Simulation summary

Compound & System & Method & Remark & Ns↑ − Ns↓ in the atom's PAW sphere [electrons] & Spin-up minus spin-down p occupancy of the atom's PAW sphere [electrons] & l = 2 spin population in the atom's PAW augmentation sphere [electrons] \\
\hline
a-InGaZnO₄ (low density, 4.75 g/cc) & In atom (neighbours O at 2.04, 2.06, 2.10 and 2.10 Å; nearest metal Zn at 3.03 Å; 4.46 Å from the defect) at an O vacancy (charge +1; the missing O was bonded to 2 In and 1 Ga; nearest metals In at 1.6 Å, Ga at 1.9 Å, Zn at 2.5 Å, In at 2.8 Å and Ga at 3.0 Å) & HSE06 on r2SCAN geometries & a learned potential made the glass; this form is never the stable one in HSE06 & 0.003 & 0.003 & 0.001 \\